Calculated properties

formula & space group & system & theory & remark & energy relative to the ordered P$\bar{4}$3m structure [meV atom⁻¹] \\
\hline
Al$_{3}$InN$_{4}$ & #38 & ordered Imm2 structure & PBE & - & 22.43 \\
ZnCd3S4 & Amm2 & Ima2 order & Stillinger-Weber (force field) & - & 2.823 \\
HgTe$_{4}$Zn$_{3}$ & #38 & ordered Ima2 structure & PW91 & doubtful: it includes the strain energy of another functional's geometry & 4.264 \\